First-principles data

one-shot HSE06 on r2SCAN+rVV10 orbitals and geometries gives a polar o-phase (Pca21) Hf$_{0.5}$Zr$_{0.5}$O$_2$ (111) film with 6 layers of metal ions and vacuum on both sides (polar axis c, Hf and Zr in alternate planes, with 1 × (OH⁻ added on the positive face and H⁺ added on the negative face), doped with 1 Ge for Hf per 45 Å² cell, dopants in the outermost cation layer at the polarization's positive face) (remark: the same calculation in r2SCAN+rVV10 missed its lab check) a Ge segregation energy relative to the film center, negative when favorable of -0.808 eV per Ge.